Calculated properties

At the r²SCAN+rVV10 level, dimethylbis(methylcyclopentadienyl)hafnium adsorbed on a full inhibitor layer of aniline (bound by aniline → C6H6N* + ½ H2; 1.9 per nm²) on clean (0001) facet of Ru (1.57 nm² periodic slab model) (remark: not checked against measurements) shows a non-dissociative adsorption energy (negative if bound) of -1.04 eV.
At the transition-state theory on r²SCAN+rVV10 level, the reaction Ru(tmm)(CO)3 → Ru(tmm)(CO)2* + CO* (Ru(tmm)(CO)3 = tricarbonyl(trimethylenemethane)ruthenium) at a full inhibitor layer of benzoic acid (bound by PhCOOH → C7H5O2* + ½ H2; 5.6 per nm²), less one molecule per cell, on clean TiN(100) (1.78 nm² periodic slab, gas held at 10 Pa) (remark: not checked against measurements; from a constrained structure, not a true saddle; other bonds change too; the final products' energy is unknown; with estimated vibrations) shows a log10 of the net rate per site in s⁻¹ at 150 °C, ignoring competing reactions of -45.8, a log10 of the net rate per site in s⁻¹ at 250 °C, ignoring competing reactions of -37.5 and a log10 of the net rate per site in s⁻¹ at 350 °C, ignoring competing reactions of -31.8.
At the optB88-vdW//r²SCAN+rVV10 level, the reaction Hf(NMe2)4 → Hf(NMe2)3* + NMe2* (Hf(NMe2)4 = tetrakis(dimethylamido)hafnium) at a full inhibitor layer of 1-octanethiol (bound by OctSH → C8H17S* + ½ H2; 6.1 per nm²), less one molecule per cell, on clean (110) facet of W (1.48 nm² periodic slab model) (remark: not checked against measurements; from a constrained structure, not a true saddle; the inhibitors move aside, over an unknown barrier) shows a transition-state energy relative to the separated reactants of 6.83 eV, an activation barrier relative to the adsorbed state of 7.63 eV and a change in transition-state energy due to the inhibitor (inhibited − uninhibited, most favorable site on each) of 9.79 eV.
According to transition-state theory on r²SCAN+rVV10, HfI4 adsorbed on a full inhibitor layer of (dimethylamino)trimethylsilane (bound by SiMe3(NMe2) + H* → SiC3H9* + C2H7N; 2.5 per nm²) on non-crystalline HfO2 with 6.7 surface OH groups per square nanometer (1.19 nm² periodic slab model) (remark: not checked against measurements; one patch of a glass that a learned potential made; with estimated vibrations) has an Arrhenius activation energy for molecular desorption (250 °C) of 0.98 eV, a log10[k_des,mol (s⁻¹)] at 150 °C of 6.9, a log10[k_des,mol (s⁻¹)] at 250 °C of 9.1 and a log10[k_des,mol (s⁻¹)] at 350 °C of 10.6.